DFT results

formula & case & method & remark & pKa at 25 °C \\
\hline
aqueous-phase deprotonation reaction CH$_6$N⁺ → CH$_5$N + H⁺ & ligand, in any protonation state: methylamine & r²SCAN-D4/SMD//B3LYP-D4 with no outer waters and a literature proton hydration energy & the same calculation in ωB97M-V/SMD missed its lab check; the method's mean absolute error on like measurements is 3.4 log units & 9.7 \\
[WO$_2$Cl$_2$(OH)(H$_2$O)]⁻ = [WO$_2$Cl$_2$(OH)$_2$]²⁻ + H⁺ (aqueous) & - & ωB97M-V/C-PCM//B3LYP-D4 with no outer waters and a literature proton hydration energy & the same calculation in ωB97M-V/SMD missed its lab check & 1.8 \\
aqueous-phase deprotonation reaction [In(H$_2$PO$_4$)(H$_2$O)$_5$]²⁺ → [In(HPO$_4$)(H$_2$O)$_5$]⁺ + H⁺ & ligand, in any protonation state: phosphate & LC-ωPBE-D3(BJ)/SMD//B3LYP-D4 with no outer waters and a literature proton hydration energy & the same calculation in ωB97M-V/SMD missed its lab check; the method's mean absolute error on like measurements is 4.1 log units & 1.5 \\
dissociation of [Ir(NH$_3$)(H$_2$O)$_5$]³⁺ into [Ir(NH$_3$)(OH)(H$_2$O)$_4$]²⁺ and H⁺ in water & - & LC-ωPBE-D3(BJ)/SMD//B3LYP-D4 with no outer waters and a literature proton hydration energy & the same calculation in ωB97M-V/SMD missed its lab check; the method's mean absolute error on like measurements is 4.1 log units & 0.0 \\
the aqueous equilibrium [Zn(C5H7O2)(H2O)4]⁺ ⇌ [Zn(C5H7O2)(OH)(H2O)3] + H⁺ & ligand, in any protonation state: acetylacetonate & r²SCAN-D4/SMD//B3LYP-D4 with no outer waters and a literature proton hydration energy & the same calculation in ωB97M-V/SMD missed its lab check; the method's mean absolute error on like measurements is 4.0 log units & 11.1 \\
acid dissociation [NbO(C$_6$H$_5$O$_2$)(OH)$_2$(H$_2$O)] ⇌ [NbO(C$_6$H$_4$O$_2$)(OH)$_2$(H$_2$O)]⁻ + H⁺ in water & ligand, in any protonation state: catecholate & PBE0-D3(BJ)/SMD//B3LYP-D4 with no outer waters and a literature proton hydration energy & the same calculation in ωB97M-V/SMD missed its lab check; the method's mean absolute error on like measurements is 4.1 log units & 1.5 \\
conversion of aqueous [Cu(C$_2$H$_7$NO)(H$_2$O)$_4$]²⁺ to [Cu(C$_2$H$_7$NO)(OH)(H$_2$O)$_2$]⁺ and H⁺ accompanied by loss of one H$_2$O & ligand, in any protonation state: ethanolamine & ωB97M-V/C-PCM//B3LYP-D4 with no outer waters and a literature proton hydration energy & the same calculation in ωB97M-V/SMD missed its lab check & 4.7 \\
aqueous equilibrium C6H7NO6²⁻ ⇌ C6H6NO6³⁻ + H⁺ & ligand, in any protonation state: nitrilotriacetate & PBE0-D3(BJ)/SMD//B3LYP-D4 with no outer waters and a literature proton hydration energy & the same calculation in ωB97M-V/SMD missed its lab check; the method's mean absolute error on like measurements is 3.8 log units & 18.0 \\
the aqueous equilibrium [GeCl3(OH)2]⁻ + H2O ⇌ [GeCl3(OH)3]²⁻ + H⁺ & - & PBE0-D3(BJ)/SMD//B3LYP-D4 with 12 explicit outer waters & the same calculation in ωB97M-V/SMD missed its lab check; the method's mean absolute error on like measurements is 2.2 log units & 6.9 \\
dissociation of C$_7$H$_5$NO$_4$ into H⁺ and C$_7$H$_4$NO$_4$⁻ in aqueous solution & ligand, in any protonation state: dipicolinate & LC-ωPBE-D3(BJ)/SMD//B3LYP-D4 with no outer waters and a literature proton hydration energy & the same calculation in ωB97M-V/SMD missed its lab check; the method's mean absolute error on like measurements is 3.8 log units & 2.9 \\
the aqueous equilibrium [ReO2(O2)(OH)(H2O)] ⇌ [ReO3(O2)]⁻ + H2O + H⁺ & ligand, in any protonation state: peroxide & LC-ωPBE-D3(BJ)/SMD//B3LYP-D4 with no outer waters and a literature proton hydration energy & the same calculation in ωB97M-V/SMD missed its lab check; the method's mean absolute error on like measurements is 4.1 log units & -7.4 \\
acid dissociation [AsCl(OH)$_2$] ⇌ [AsOCl(OH)]⁻ + H⁺ in water & - & r²SCAN-D4/SMD//B3LYP-D4 with 12 explicit outer waters & the same calculation in ωB97M-V/SMD missed its lab check; the method's mean absolute error on like measurements is 2.6 log units & 5.2 \\
dissociation of C$_4$H$_6$O$_6$ into H⁺ and C$_4$H$_5$O$_6$⁻ in aqueous solution & ligand, in any protonation state: L-tartrate & LC-ωPBE-D3(BJ)/SMD//B3LYP-D4 with no outer waters and a literature proton hydration energy & the same calculation in ωB97M-V/SMD missed its lab check; the method's mean absolute error on like measurements is 3.8 log units & 4.3 \\
formation of [Hg(NH$_3$)(OH)(H$_2$O)$_2$]⁺(aq) from [Hg(NH$_3$)(H$_2$O)$_5$]²⁺(aq) with release of H⁺ and 2 H$_2$O into solution & - & ωB97M-V/C-PCM//B3LYP-D4 with no outer waters and a literature proton hydration energy & the same calculation in ωB97M-V/SMD missed its lab check & -4.2 \\
acid dissociation [Sb(C$_6$H$_4$O$_2$)(OH)(H$_2$O)] ⇌ [Sb(C$_6$H$_4$O$_2$)(OH)$_2$]⁻ + H⁺ in water & ligand, in any protonation state: catecholate & PBE0-D3(BJ)/SMD//B3LYP-D4 with no outer waters and a literature proton hydration energy & the same calculation in ωB97M-V/SMD missed its lab check; the method's mean absolute error on like measurements is 4.1 log units & 8.9 \\
dissociation of C$_5$H$_{11}$NO$_2$S into H⁺ and C$_5$H$_{10}$NO$_2$S⁻ in aqueous solution & ligand, in any protonation state: L-methioninate & r²SCAN-D4/SMD//B3LYP-D4 with 12 explicit outer waters & the method's mean absolute error on like measurements is 2.0 log units & 8.0 \\